Simulation summary

quartz (silicon(IV) oxide) (P3221, trigonal), vacancy–Ge defect pair (V_O–Ge_Si), charge -1, spin 1/2, about C1 symmetry, nucleus: O with 2 Si at 1.60 to 1.65 Å, 3.67 Å from the atom with the most spin
functional: DD-PBE0 on HSE06 geometries
remark: a lower, rearranged state exists
¹⁷O hyperfine coupling (Axx + Ayy + Azz)/3: -34.7 MHz
¹⁷O dipolar hyperfine coupling T (A∥ = a_iso + 2T): -3.73 MHz
eQV_zz/h at the ¹⁷O nucleus: -5.34 MHz
local spin population from Voronoi analysis: 0.023 electrons